Calculated properties

AuSb$_2$As (Pmm2) was studied in DFT-r2SCAN, where its density of states at the Fermi level with spin-orbit coupling equals 0.30 per eV per atom.
barium platinum gold antimonide (Ba$_2$PtAu$_3$Sb$_4$) (P$\bar{4}$m2) was studied in r2SCAN+rVV10, where its density of states at the Fermi level with spin-orbit coupling equals 0.39 per eV per atom.
hafnium iridium antimonide (Hf$_6$IrSb$_2$) (P$\bar{6}$2m) was studied in DFT-r2SCAN, where its density of states at the Fermi level with spin-orbit coupling equals 0.50 per eV per atom.
Within DFT-r2SCAN, the La-Pt-Cu-Al compound La$_5$Pt$_3$Cu$_2$Al$_{15}$ (I4mm) is found to have a density of states at the Fermi level with spin-orbit coupling of 0.42 per eV per atom and an atomization energy per atom with SOC of 4.61 eV per atom.
LaAg2SnSi (I4mm) was studied in DFT-r2SCAN, where its density of states at the Fermi level with spin-orbit coupling equals 0.24 per eV per atom.
Within DFT-r2SCAN, the Nb-V-Ir compound NbV$_2$Ir (Ama2) is found to have a density of states at the Fermi level with spin-orbit coupling of 0.53 per eV per atom and an atomization energy per atom with SOC of 5.99 eV per atom.
Within DFT-r2SCAN, the Zr-Nb-Ni-Sn compound Zr$_4$NbNi$_5$Sn$_5$ (R3m) is found to have a density of states at the Fermi level with spin-orbit coupling of 0.28 per eV per atom.
Within DFT-r2SCAN, SrAgGaSn2 (I-4m2) is found to have a density of states at the Fermi level with spin-orbit coupling of 0.24 per eV per atom.
the Mn-Ni-Pt compound MnNi$_{14}$Pt (Amm2) was studied in DFT-r2SCAN, where its density of states at the Fermi level with spin-orbit coupling equals 1.02 per eV per atom and its atomization energy per atom with SOC equals 4.56 eV per atom.
Within r2SCAN+rVV10, silver lead palladium bromide (Ag$_2$PbPdBr$_8$) (P2/m) is found to have a density of states at the Fermi level with spin-orbit coupling of 0.32 per eV per atom.
Mg3Rh4Sn4 (Immm) was studied in DFT-r2SCAN, where its density of states at the Fermi level with spin-orbit coupling equals 0.51 per eV per atom.
CdSnSbAs (R3m) was studied in r2SCAN+rVV10, where its density of states at the Fermi level with spin-orbit coupling equals 0.016 per eV per atom.
Within DFT-r2SCAN, the V-Ir compound VIr$_3$ (P6$_3$/mmc) is found to have a density of states at the Fermi level with spin-orbit coupling of 0.37 per eV per atom and an atomization energy per atom with SOC of 6.50 eV per atom.
the Mg-Mn-Pt compound Mg$_3$MnPt$_4$ (Pmma) was studied in DFT-r2SCAN, where its density of states at the Fermi level with spin-orbit coupling equals 0.21 per eV per atom and its atomization energy per atom with SOC equals 4.41 eV per atom.
nickel iridium germanide (NiIr$_3$Ge$_4$) (Pm) was studied in DFT-r2SCAN, where its density of states at the Fermi level with spin-orbit coupling equals 0.31 per eV per atom.
the Sc-Rh-Sn compound ScRhSn$_2$ (Cmcm) was studied in DFT-r2SCAN, where its density of states at the Fermi level with spin-orbit coupling equals 0.46 per eV per atom.
yttrium rhodium tin silicide (Y$_3$Rh$_9$Sn$_3$Si$_2$) (P$\bar{6}$2m) was studied in DFT-r2SCAN, where its density of states at the Fermi level with spin-orbit coupling equals 0.19 per eV per atom.
Within DFT-r2SCAN, tantalum nickel ruthenium boride (Ta$_2$NiRu$_5$B$_2$) (P4/mbm) is found to have a density of states at the Fermi level with spin-orbit coupling of 0.44 per eV per atom and an atomization energy per atom with SOC of 6.68 eV per atom.
Within DFT-r2SCAN, the Ca-Y-Au compound Ca$_2$Y$_2$Au$_3$ (R$\bar{3}$m) is found to have a density of states at the Fermi level with spin-orbit coupling of 0.67 per eV per atom.
Within DFT-r2SCAN, La$_3$Cu$_4$Sb$_4$O$_2$ (I4/mmm) is found to have a density of states at the Fermi level with spin-orbit coupling of 0.25 per eV per atom.
the Y-Pd-Pt-Al compound YPdPtAl (P$\bar{3}$m1) was studied in DFT-r2SCAN, where its density of states at the Fermi level with spin-orbit coupling equals 0.51 per eV per atom.
Y6SiTe5 (C2/m) was studied in r2SCAN+rVV10, where its density of states at the Fermi level with spin-orbit coupling equals 0.48 per eV per atom.
hafnium nickel germanide (Hf$_4$NiGe) (I422) was studied in DFT-r2SCAN, where its density of states at the Fermi level with spin-orbit coupling equals 1.20 per eV per atom.
Within DFT-r2SCAN, the Ca-Ir-Ga compound CaIrGa$_6$ (P4/mmm) is found to have a density of states at the Fermi level with spin-orbit coupling of 0.31 per eV per atom.